Simulation summary

Zr3VS3Se5 (P3m1) was studied in HSE06+D3(BJ), where its spin polarisation near the Fermi level equals 28.22 % and its largest spin moment on one atom equals 1.631 μB.
Zr$_3$Ti$_3$GaBi$_2$ (P$\bar{6}$2m) (+0.8% biaxial strain in the (0001) plane) was studied in BLYP, where its density of states within about 0.2 eV of the Fermi level equals 0.372 states/eV per atom.
Zn$_2$Cd$_2$S$_2$SeTe (Fmm2) was studied in DFT-HSE06 (remark: doubtful: it includes the strain energy of another functional's geometry), where its energy relative to the C2 order equals 8.880 meV/atom.
Within DFT (LDA), In$_2$BiP (P$\bar{4}$m2) is found to have a volume of 31 Å³ per atom.
Pd$_8$Li (I4/mmm) was studied in DFT-PBEsol (remark: without LO-TO splitting), where its highest zone-center phonon frequency equals 374 cm⁻¹.
Sr2Co3Sb4 (P-4m2) was studied in DFT-PBEsol, where its transverse speed of sound in a polycrystal equals 2.311 km/s and its elastic Debye temperature equals 272.4 K.
Within DFT-r2SCAN, Sc2Ag (I4/mmm) is found to have a density of 4.982 g/cm³, a mean distance to the nearest neighbour of 2.958 Å, a lattice constant a of 3.319 Å, a lattice constant c of 11.97 Å and a mean distance from the Ag site to its 8 nearest neighbours of 2.958 Å.
Ta$_4$IrCu$_3$ (Pmmm) was studied in DFT-HSE06, where its volume equals 15 Å³ per atom.